DFT results

α-nickel molybdate, (001) biaxial strain, ε = +2.4% by r2SCAN+rVV10 => net magnetic moment 0.33 μB per atom
Nb4Fe5Ge in P4/mmm by PBEsol => volume 13.4 Å³ per atom